Computed values

## Ti3VO8 (Cm), -3% biaxial strain in the (001) plane, other dimensions held
DFT (PBEsol) results
maximum local spin moment: 0.584 μB
strain energy per atom: 31.50 meV atom⁻¹
avg. in-plane stress (+ = tension): -15.07 GPa